- Ti3N2 in R-3c: r2SCAN meta-GGA bare Drude plasma energy 2.93 eV, unscreened plasma energy (minimum over polarisation directions) 2.67 eV, lowest volume plasmon energy Ep 13.44 eV, opaque-surface solar absorptance α_sol 46 %, T_lum (film thickness 10 nm) 26 %, spectral extent of optical hyperbolicity 0.00 eV